Computed values

MACE-MPA-0 (machine-learned potential) predicts that P substituting for S (next to 6 Sn) in Pb2Sn2S3Se in R3m (1 in 12) has a substitution energy E_sub of 1.1 eV.
PET-OMat-S (machine-learned potential) predicts that C substituting for As in Ga3BAs4 in P-43m (1 in 16) has a substitution energy E_sub of 1.7 eV.
DFT (PBEsol) predicts that Se substituting for F in PbFCl in Pmmn (under -2% of biaxial strain in the (100) plane, 1 in 8) has a substitution energy E_sub of 5.4 eV.
PET-OMat-S (machine-learned potential) predicts that Sc_Ti in MoTiS2Se2 in P-6m2 (1 out of 4) (remark: doubtful: it includes the strain energy of another functional's geometry) has a substitution energy E_sub of -0.1 eV.
DFT (PBE) gives B_C in SnSi3C4 in P-43m (1 out of 16) a substitution energy E_sub of 1.4 eV.
MACE-MPA-0 (machine-learned potential) gives P_C in Si4CGe3 in Amm2 (1 out of 4) a substitution energy E_sub of -2.1 eV.
DFT (PBEsol) predicts that Sb_In (next to 6 Te) in In4Te3 in R-3m (1 out of 16) has a substitution energy E_sub of 0.5 eV.
DFT (PBEsol) gives Au_Cd in HgCdSe2 in P3m1 (1 out of 9) a substitution energy E_sub of 1.9 eV.
SevenNet-0 (machine-learned potential) predicts that Sc substituting for Y in YGaN2 in P-4m2 (1 in 8) has a substitution energy E_sub of -0.6 eV.
PET-OMat-S (machine-learned potential) gives P_Si (site 4 of 5) in Ge7Si5 in P3m1 (1 out of 15) a substitution energy E_sub of 0.2 eV.
PET-OMat-S (machine-learned potential) predicts that S_N (site 1 of 4) in alpha-Si3N4 in P31c (1 out of 16) has a substitution energy E_sub of 4.0 eV.
PET-OMat-S (machine-learned potential) predicts that Te_As (next to 1 Al and 3 Ga) in CuPt-ordered AlGaAs2 (1 out of 14) has a substitution energy E_sub of 0.4 eV.
DFT (PBEsol) predicts that S_As in Mg2K2SbAs in C2/c (1 out of 4) (remark: doubtful) has a substitution energy E_sub of -0.2 eV.
PET-OMAD-S (machine-learned potential) predicts that Li_Ag in In4CuAg in I422 (1 out of 4) has a substitution energy E_sub of -0.4 eV.
vdW-DF-cx gives Hg_Al in AlPdLi2 in F-43m (1 out of 8) (remark: doubtful: it includes the strain energy of another functional's geometry) a substitution energy E_sub of -0.1 eV.
DFT (r2SCAN) predicts that As_Ge in WGeSi in C2/m (1 out of 12) has a substitution energy E_sub of 0.4 eV.